First-principles data

compound; space group; case; method; remark; result
elementary step NHNH* → NHN* + H* on β-Mo₂N(001) (Mo/N termination); -; -; RPBE//rev-vdW-DF2; -; "ETS − EIS, with the adsorbed reactant as initial state 1.11 eV; transition-state level on the energy profile, with the gas-phase reactant as zero -1.43 eV"
free-standing (101)-cut membrane of rutile-structured SnO₂ (P42/mnm) comprising 6 cationic layers; -; with 1 adsorbed HF per face in a 27 Å² surface unit cell; r2SCAN+rVV10; not checked against measurements; "mean Bader charge of the cations in cation layer 1, counted inward from the surface and averaged over the two faces 2.56 e; mean Bader charge of the cations in cation layer 2, counted inward from the surface and averaged over the two faces 2.60 e; mean Bader charge of the cations in cation layer 3, counted inward from the surface and averaged over the two faces 2.60 e"
vitreous Si₄O₅N₂; -; one N2 molecule; r2SCAN on r2SCAN+rVV10 geometries; "not checked against measurements; a learned potential made the glass"; median lowest-site insertion energy E_ins (5 cells, free-gas reference, negative = bound) 0.18 eV
a-SiO₂ (4.1 OH/nm²); -; "dichlorobis(cyclopentadienyl)hafnium adsorbed on a full inhibitor layer of (dimethylamino)trimethylsilane (bound by SiMe3(NMe2) + H* → SiC3H9* + C2H7N; 2.8 per nm²), in-plane cell area 1.45 nm²"; transition-state theory on r2SCAN+rVV10; "not checked against measurements; one patch of a glass that a learned potential made; the slab has a lower form; with estimated vibrations"; "Arrhenius desorption activation energy of the intact molecule at 250 °C 0.52 eV; log₁₀ of the Arrhenius prefactor for desorption of the intact molecule, in s⁻¹, at 250 °C 17.6; log10 of the molecular desorption rate constant in s⁻¹ at 150 °C 11.5; log10 of the molecular desorption rate constant in s⁻¹ at 250 °C 12.7"
SiHOC(CF₃)(CHC(CF₃)(O)) on the (111) surface of copper; -; -; rev-vdW-DF2; -; "Bader charge on the adsorbate (net) -0.69 e; ΔΦ (after minus before adsorption) at one adsorbate per 1.41 nm² 0.29 eV; highest unscaled harmonic adsorbate frequency ω_max 3078 cm^-1"
amorphous mixed oxide of indium, gallium and zinc in the atomic proportions 1:3:6; -; "Ga atom (with a share of the trapped electrons; neighbours O at 1.84, 1.86 and 1.89 Å; nearest metal Ga at 2.74 Å; 1.43 Å from the defect) at an O vacancy (charge 0; the missing O was bonded to 2 Ga and 2 Zn; nearest metals Ga at 1.4 Å, Ga at 1.6 Å, Zn at 2.1 Å, Zn at 2.5 Å and Zn at 3.3 Å)"; r2SCAN; a learned potential made the glass; s-electron gain inside the atomic sphere vs. the same atom with no defect 0.05
the gas-phase dissociative electron attachment e⁻ + GeH2(PH3) → GeH(PH3)⁻ + H; -; -; ωB97M-V//ωB97X-D3(BJ); "not checked against measurements; a ground state's spin is unsure"; thermodynamic threshold energy at 0 K 2.39 eV
hydroxylated monoclinic HfO2(-111), with 2.3 terminal OH and 2.3 bridging OH per nm²; -; band of the O-H stretch of hydrogen-bonded OH bonded to two Hf (one mode per cell) at the reacting site before the step O-H* + O-HfCl3* → (O)2HfCl2* + HCl (earlier: HfCl4 binds at O-H and loses Cl as HCl), 1.3 nm² cell; rev-vdW-DF2; -; mean internuclear distance r of the bonds taking part in the stretch 1.016 Å
gaseous SF5Cl; -; name: chloropentafluorosulfur; ωB97X-D3(BJ); -; "zero-point energy EZP 0.527 eV; lowest vibrational frequency in the harmonic approximation 269 cm^-1; harmonic wavenumber of the highest-frequency mode 928 cm^-1"
NO adlayer on the Si-terminated TaSi₂ (10-12) facet; -; slab cell with a surface area of 1.53 nm²; optB88-vdW//rev-vdW-DF2; "not checked against measurements; the surface itself rearranges; at best metastable in rev-vdW-DF2; lies above a mixture of thinner and denser layers in rev-vdW-DF2"; average adsorption energy per adsorbate at a coverage of 8.5 nm⁻² (negative if bound) -1.99 eV
TiN (100), bare; -; "reaction [C2H2N3]* + Ru(tmm)(CO)3 → [C2H2N3]Ru(tmm)(CO)2* + CO (Ru(tmm)(CO)3 = tricarbonyl(trimethylenemethane)ruthenium) at a full inhibitor layer of 1,2,4-triazole (bound by triazole → C2H2N3* + ½ H2; 5.6 per nm²), less one molecule per cell,, 1.78 nm² surface unit cell, gas-phase pressure of 10 Pa"; transition-state theory on optB88-vdW//r2SCAN+rVV10; "not checked against measurements; its electronic state is in doubt; with estimated vibrations"; "log10(net TOF / s⁻¹) at 150 °C, without competing reactions -8.5; log10(net TOF / s⁻¹) at 250 °C, without competing reactions -7.4; log10(net TOF / s⁻¹) at 350 °C, without competing reactions -6.5"
O-site vacancy in 1:2 Ga:Zn amorphous oxide (cation atomic ratio); -; 156-atom supercell, sample 7, EF at the CBM, referenced to ½O₂; DD-PBE0; "a learned potential made the glass; not checked against measurements; the highest saddle's energy is only estimated; corrected for the glass's own relaxation"; E_form,min + E_mig (long-range), charge +2 5.67 eV
diamond cubic Si; Fd-3m; interstitial C next to interstitial H, charge 0, C1 symmetry; r2SCAN; -; "C-H bond distance at the defect in the 64-site cell with one k-point 1.098 Å; total spin magnetic moment 1 Bohr magnetons"
the gas-phase ligand exchange MoO2Br2 + SiH2Cl2 → MoO2BrCl + SiH2BrCl; -; -; transition-state theory with Eckart tunneling on CCSD(T)//ωB97X-D3(BJ); "not checked against measurements; its basis overbinds saddles with such heavy atoms, so the barrier is probably too low"; "log10 of the high-pressure-limit rate constant (cm³ molecule⁻¹ s⁻¹) at 100 °C -30.0; log10 of the high-pressure-limit rate constant (cm³ molecule⁻¹ s⁻¹) at 200 °C -26.8; log10 of the high-pressure-limit rate constant (cm³ molecule⁻¹ s⁻¹) at 300 °C -24.7; log10 of the high-pressure-limit rate constant (cm³ molecule⁻¹ s⁻¹) at 400 °C -23.2"
FeSi-type RuSi; -; interstitial H atom (Hᵢ); HSE06; this method missed its lab check; "highest stable charge state 1 e; minimum stable charge q_min 0.00 e"
the reaction cyclo[CH(O)CH2CH2CHCHCH]* → cyclo[CCH(O)CH2CH2CHCH]* + H* on Ru(10-11); -; -; r2SCAN+rVV10//rev-vdW-DF2; not checked against measurements; ΔE of reaction with adsorbates at infinite separation -0.35 eV